tBuCOOH adsorbed on bare Cu(111) (coverage 1.14 per nm², intact) was studied in r2SCAN+rVV10, where its net Bader charge on the adsorbate equals -0.04 e and its work function change on adsorption equals -1.04 eV.

An In atom (bonded to 6 O; 3.96 Å from the defect) at interstitial H (charge +1; as a hydroxyl; nearest metals Zn at 2.2 Å, In at 2.6 Å, In at 2.7 Å, In at 2.8 Å and In at 2.9 Å) in amorphous oxide with a metal composition of In:Ga:Zn = 10:1:1 was studied in HSE06 on r2SCAN geometries (remark: such values missed their lab check, which had only other elements; a learned potential made the glass), where its quadrupole coupling C_Q of ¹¹⁵In equals 82 MHz.

An ordered monolayer of the sulfonic acid C10H5F17O3S (R-SO3H → RSO3* + H*, R = 1H,1H,2H,2H-perfluorodecyl, H* on a surface anion) on bare monoclinic WO3(001) (1.84 molecules per nm², 1 per cell) was studied in rev-vdW-DF2 (remark: this kind of calculation missed its lab check; such tilts were far too large; protons moved, so the layer isn't quite the equation's product), where its tilt of the tails from the surface normal equals 65 degrees.

Within PBEsol ΔSCF on r2SCAN+rVV10 geometries, an O atom (in HO4Ru; bonded to Ru, and to 3 Ru of the surface) of reacted RuO4 (turned into HO4Ru (with H from the slab, on Ru)) on Ru(0001) fully covered with fcc-site H (coverage 0.99 per nm²) (remark: its lab check passed, but had no case like this; other products may be lower) is found to have a core-level O 1s binding energy (from the Fermi level, calibrated to one measured line) of 531.11 eV.

Si–Ge bond cleavage in Si(GeH₃)F₂-GeH₃ (a cluster model of SiGe) by HF₂⁻ in aqueous solution (3 further explicit waters, etchant at 1 mol/L, associative path) was studied in PBE0-D3(BJ)/SMD//B3LYP-D4 (remark: this method missed its lab check), where its Gibbs energy of the fourth transition state relative to the separated reactants (H transfer, 25 °C) equals 14.2 kJ/mol and its Gibbs energy of the product complex relative to the separated reactants (25 °C) equals -96.4 kJ/mol.

Ca5 Ge6 Pd6 [Im3̄m, no. 229] (r2SCAN structure) was studied in HSE06, where its product ρλ of resistivity and mean free path (constant mean free path) equals 21.3 ×10⁻¹⁶ Ω m².

Mg on Ga's site next to a vacancy of N in wurtzite GaN [P63mc] (charge +1, spin 1/2, about Cs symmetry, nucleus: Ga with 4 N at 1.93 to 2.00 Å, 6.25 Å from the atom with the most spin) was studied in HSE06 (remark: this charge is never the stable one; rough, as it's sensitive to the k-mesh; the isotropic part lacks core polarization), where its principal ⁶⁹Ga hyperfine value (smallest in size) equals 22.8 MHz, its principal ⁶⁹Ga hyperfine value (middle in size) equals 23.0 MHz and its principal ⁶⁹Ga hyperfine value (largest in size) equals 26.9 MHz.

Within one-shot HSE06 on r2SCAN+rVV10 orbitals and geometries, a free-standing (100) slab of tetragonal (P42/nmc) HfO₂ with 8 cation layers (indexed on a 3.6 × 3.6 × 5.2 Å cell, with 4 H2O taken up on each face per 37 Å² cell) (remark: not checked against measurements; it may have no barrier to the lower form; some molecules are loosely bound and turn easily; sensitive to the arrangement of H; only metastable; the k-mesh can miss a band edge) is found to have an ionisation energy (face with the higher vacuum level) of 8.00 eV, an ionisation energy (face with the lower vacuum level) of 7.42 eV, an electron affinity (face with the higher vacuum level) of 1.88 eV, an electron affinity (face with the lower vacuum level) of 1.29 eV and a calculated band gap (counting any surface states) of 6.1 eV.

the coincidence interface of W(001) with TiN(001) (matched at 8:9 surface cells, rotated by 45°, TiN strained by -0.2% and -0.2%) was studied in RPBE (remark: the same calculation in r2SCAN missed its lab check; an idealized interface; a lower structure may exist), where its work of adhesion equals 1.86 J/m² and its work of separation (each face keeping its interfacial atoms) equals 1.91 J/m².

Within r2SCAN, an O atom (bonded to 4 Zn; 2.53 Å from the defect) at interstitial H (charge -1; as H on metal; nearest metals Ga at 1.6 Å, Zn at 2.0 Å, Zn at 2.1 Å, Zn at 3.2 Å and Zn at 3.3 Å) in amorphous oxide with a metal composition of In:Ga:Zn = 1:3:6 (remark: not checked against measurements; a learned potential made the glass; usually not the lowest form at this charge; without the cell's charged background, about 0.2 eV higher per unit of positive charge; with the core hole its sign may differ) is found to have an initial-state O 1s binding-energy shift (relative to its element's mean in the defect-free film) of -0.35 eV and an initial-state O 1s binding-energy shift (relative to the same atom without the defect) of -0.40 eV.

Within transition-state theory on rev-vdW-DF2//r2SCAN+rVV10, the reaction O-H* + O-InMe2* → (O)2InMe* + CH4 (later ligand exchange; following O-H* + InMe3 → O-InMe2* + CH4; the grafted In is bonded to one O of the surface) on amorphous SiO2 with 4.1 OH per nm² (1.45 nm² cell) (remark: r2SCAN+rVV10 missed its lab check on barriers; one patch of a glass that a learned potential made) is found to have a log10 of the rate constant of crossing the barrier in s⁻¹ (100 °C) of 0.9, a log10 of the rate constant of crossing the barrier in s⁻¹ (200 °C) of 3.4, a log10 of the rate constant of crossing the barrier in s⁻¹ (300 °C) of 4.9 and a log10 of the rate constant of crossing the barrier in s⁻¹ (400 °C) of 6.1.

Within DD-r2SCAN, a Mg–F defect pair (Mg_Al–F_O) in sapphire (alumina) (in its lowest form at each charge) (remark: not checked against measurements) is found to have a relaxation volume (charge +1, Fermi level at the valence band top) of 5.9 Å³ and a relaxation volume (charge +1, Fermi level at the conduction band bottom) of 14.0 Å³.

Within r2SCAN, an O atom (bonded to 1 In, 2 Ga and 1 Zn; 3.48 Å from the defect) at an O vacancy holding two H (charge 0; as two H on metals; the missing O was bonded to 2 In, 1 Ga and 1 Zn; nearest metals In at 1.8 Å, Ga at 2.1 Å, Zn at 2.4 Å, In at 2.4 Å and In at 3.4 Å) in amorphous oxide with a metal composition of In:Ga:Zn = 2:3:1 (remark: not checked against measurements; a learned potential made the glass; with the core hole its sign may differ) is found to have an initial-state O 1s binding-energy shift (relative to its element's mean in the defect-free film) of 0.00 eV and an initial-state O 1s binding-energy shift (relative to the same atom without the defect) of -0.06 eV.

the gas-phase dissociation Mo(NtBu)2Cl2 → Mo(NtBu)2Cl + Cl was studied in r2SCAN-D4//ωB97X-D3(BJ) (remark: not checked against measurements), where its bond dissociation energy at 0 K equals 4.32 eV.

Within CCSD(T)//ωB97X-D3(BJ), gaseous Si(NMe2)(OH) (name: (dimethylamido)(hydroxo)silicon) (remark: not checked against measurements) is found to have a vertical ionization energy of 8.77 eV and an adiabatic ionization energy of 8.29 eV.

Within LAK on r2SCAN geometries, an O atom (bonded to 3 In and 1 Zn; 2.67 Å from the defect) at an O vacancy holding two H (charge 0; as two H on metals; the missing O was bonded to 3 In and 1 Zn; nearest metals In at 1.9 Å, In at 2.5 Å, In at 2.5 Å, Zn at 2.6 Å and In at 3.6 Å) in amorphous oxide with a metal composition of In:Ga:Zn = 5:1:3 (remark: such values missed their lab check; a learned potential made the glass) is found to have a quadrupole coupling C_Q of ¹⁷O of -2.95 MHz.